| compound | symmetry | system | method | remark | result |
|---|---|---|---|---|---|
| Mg₂YPO₆ | No. 146 | - | rSCAN | - | computed minimum direct band gap 5.631 eV |
| Fe₂PtPdNi₄ | No. 25 | - | MACE-MPA-0 (machine-learned potential) | - | atomic volume 12.5 Å^3/atom |
| Sr2AgO2I | R-3m | on the lattice of Sr2AgO2Br | PBEsol | - | directionally averaged hole effective mass (harmonic mean) 0.646 mₑ; median photon energy hν for optical transitions 6.674 eV |
| Mg2SeS | P-4m2 | - | mBEEF | - | electron band mass 0.30 mₑ |
| Cs₂SnPbSe₆ | No. 1 | +2% biaxial strain in the (001) plane | r2SCAN | doubtful | electron band mass 0.61 mₑ |
| In₄AlNSb₄ | No. 160 | - | PBEsol | - | atomic volume 29.3 Å^3/atom |
| cubic Ba₂BiTaO₆ | No. 225 | - | MACE-MPA-0 (machine-learned potential) | - | E_f -2.68 eV/atom |
| CrAsSe | No. 29 | spins up-up-down-down | PBEsol+SOC | - | magnetic moment per atom 0.00 μ_B/atom |
| IrCu₇ | No. 123 | +3.6% shear strain between [100] and [001] | vdW-DF-C09 | - | computed energy band gap 0.00 eV |
| MgCu₂GeTe₄ | No. 38 | - | r2SCAN | - | electronic density of states near the Fermi level (within about 0.2 eV) 0.319 states/eV per atom |
| CaPd₄O₈ | No. 166 | - | LDA | - | electronic density of states near the Fermi level (within about 0.4 eV) 0.762 states/eV per atom |
| MoPt₃ | No. 59 | - | vdW-DF | - | atomic volume 16.1 Å^3/atom |
| Hg2Cd5S4Se3 | R3m | - | r2SCAN | - | directionally averaged hole effective mass (harmonic mean) 0.208 mₑ |
| Ba₂PdS | No. 74 | - | PET-OMat-S (machine-learned potential) | - | E_f -1.21 eV/atom |
| Sr₃RuFe₂Se₉ | No. 164 | - | r2SCAN | doubtful | E_f -0.82 eV/atom |
| NiIn₄ | No. 229 | - | HSE06 | - | atomic volume 22.9 Å^3/atom |